DFT results

crystal & space group & system & lab value & theory & remark & result \\
\hline
Fe5Co2MnNi2 & P4/mmm & - & - & PET-OMat-S (machine-learned potential) & without LO-TO splitting & highest phonon wavenumber at q = 0 (without LO–TO splitting) 269 cm⁻¹ \\
orthorhombic Si7C & Amm2 & (001)-plane biaxial strain: -2.4% & - & r²SCAN & - & average volume per atom 17 Å^3/atom \\
rhombohedral B2NP & R3m & (0001)-plane biaxial strain: +1% & - & GFN1-xTB (tight binding) & - & lowest zone-center optical phonon frequency (negative if imaginary) 281.2 cm⁻¹ \\
Re2S3Te & P3m1 & - & - & PBE+D3(BJ) & - & average volume per atom 19 Å^3/atom \\
CsCl-type CsF & - & - & CsF (NaCl structure, Fm-3m): static permittivity 8.22 (350 K) & PBE+D3(BJ) & - & static dielectric constant 21 \\
monoclinic intermetallic OsFeNi6 & C2/m & (001)-plane biaxial strain: +1.5% & - & PBE & - & a-axis lattice constant 8.170 angstrom; b-axis lattice constant 3.607 angstrom; cell length c 7.015 angstrom; density ρ 10.72 g/cc; ⟨d_NN⟩ 2.506 angstrom; shortest center-to-vertex distance in the Os coordination polyhedron 2.516 angstrom \\
platinum molybdenum selenide (PtMoSe4) & - & 2D slab & - & r²SCAN & - & density of states within about 0.2 eV of the Fermi energy 0.760 states/eV per atom \\
beta-P4S5 & - & [001] axis strained by +1.5%, remaining dimensions unchanged & - & rev-vdW-DF2 & doubtful & directionally averaged hole effective mass (harmonic mean) 1.635 mₑ \\
CuIn2SnO6 & P-6m2 & - & - & r²SCAN & - & magnetic moment 0.1 μ_B/atom \\
lead selenide (PbSe) & - & 2D slab, under an in-plane biaxial strain of -2% & - & MACE-MPA-0 (machine-learned potential) & without LO-TO splitting & highest phonon wavenumber at q = 0 (without LO–TO splitting) 146 cm⁻¹ \\
YAg2P2 & I4/mmm & - & - & PBE & - & average volume per atom 19 Å^3/atom \\
TaMoN & P3m1 & - & - & PBE & - & density ρ 12.38 g/cc; ⟨d_NN⟩ 2.145 angstrom; a-axis lattice constant 3.093 angstrom; cell length c 4.708 angstrom; mean Mo-site bond distance (CN = 3) 2.139 angstrom \\
tetragonal GaAl2PAs2 & I-4m2 & - & - & PBE+D3(BJ) & doubtful & m_e* 0.16 mₑ \\
monoclinic scandium indium niobium oxide (ScInNb2O8) & P2 & - & - & PBE & doubtful: it includes the strain energy of another functional's geometry & heat of formation -2.8 eV per atom \\
MnP-type CrP & - & - & - & PBEsol & - & density of states within about 0.2 eV of the Fermi energy 0.824 states/eV per atom \\
trigonal titanium oxide (TiO2) & P3121 & uniaxially strained by -0.5% along [11-20] & unstrained TiO2 (phase not stated): band gap 3.0 eV (298 K) & PBE0 & - & theoretical band gap E_g 5.8 eV \\